Computed values

At the r2SCAN+U level, Sr3Ca5Mn4Fe4O24 (Cm) shows an electrons per atom (filled shells, Mn 3d) of 4.8, a band centre from the Fermi level (filled shells, Mn 3d) of -4.11 eV, an electrons per atom (filled shells, Fe 3d) of 5.6, a band centre from the Fermi level (filled shells, Fe 3d) of -5.90 eV, an electrons per atom (filled shells, O 2p) of 5.1 and a band centre from the Fermi level (filled shells, O 2p) of -2.57 eV.